Simulation summary

Formula  System  Functional  Remark  Dopant solution energy referenced to NH3 (taken up) and H2O (released) [eV per N]
free-standing Hf0.5Zr0.5O2 slab (parent phase: monoclinic P21/c, orientation: (-111), cation layers: 6)  Hf and Zr in alternate planes, with 2 H2O taken up on each face, doped with 2 N for O and 1 O vacancy per 44 Å² cell, dopants in the middle layers  LDA on r2SCAN+rVV10 geometries  not checked against measurements  3.169